Within r²SCAN+rVV10, a gain peak (mostly the Ge-H stretch of GeH bonded to three Si) in the infrared difference spectrum (after less before, reacting groups only, field normal to the surface, 20 cm-1 line width) of the step AsH3(g) → AsH2* + H* (at neighbouring atoms of two dimers in one row (bare Si and bare Ge)) on bare Si(001)-2×1 (lateral cell size 2.4 nm²) (remark: the product may have lower forms) is found to have a harm. freq. of 2094 1/cm.

Within HSE06 + Boltzmann transport with a constant mean free path, B82-Zr2Al in P63/mmc (r2SCAN structure) (remark: the same calculation in r2SCAN missed its lab check) is found to have a Hall carrier concentration nH at 295 K (from the magnitude of the mean RH) of 4.27 ×10²² cm⁻³ and a μH/λ at 295 K (mean free path λ in nm) of 1.10 cm²/Vs.

Within RPBE//r²SCAN+rVV10, the reaction HBr(g) → Br(surface) + 1/2 H2(g) on initially clean NiSi(010) (Pnma setting, b the shortest axis) after adsorption of 7.1 Br/nm² (lateral cell area of 1.13 nm²) (remark: not checked against measurements; a rebuilt layer, which a real surface needn't reach; the starting surface has a lower form) is found to have a mean energy change of the reaction on going from zero to this coverage of -0.69 eV.

Bis(cyclopentadienyl)dimethylhafnium adsorbed on amorphous Ta2O5 with 4.7 OH/nm² (1.27 nm² surface unit cell, gas-phase pressure of 10 Pa) was studied in transition-state theory on ωB97M-V//r²SCAN+rVV10 (remark: not checked against measurements; one patch of a glass that a learned potential made; the slab has a lower form), where its log10 of the fractional coverage of physisorbed or chemisorbed intact molecules in equilibrium with the gas at 250 °C, not counting reactions equals -1.7.